Calculated properties

GGA-PBEsol predicts that intermetallic Al2Ru [P-3m1] (keeping the Al2Cu lattice) has an average nearest-neighbor distance of 2.525 Å and an average distance from the Ru site to its 12 nearest neighbors of 2.683 Å.